Ni₃PtGe₂Si₂ in #6; DFT-PBE; atomic volume 13.8 Å³/atom
cubic diamond (carbon), -1% axial strain in the [110] direction; DFT-PBEsol; elastic strain energy 2.157 meV atom⁻¹; axial stress under uniaxial loading (tensile positive) -11.96 GPa
NiCoFe₂ in #47, -0.5% axial strain in the [010] direction; DFT (LDA); D(E) averaged from about 0.2 eV below to about 0.2 eV above EF 1.612 states/eV per atom; avg. Fermi velocity vF 1.987 10⁵ m/s; spin polarisation near the Fermi level 36.13 %; highest spin moment of any atom 1.718 μB
K6NiO4 in P63mc; PBE+U; a-axis lattice constant 8.575 Å; c-axis length 6.655 Å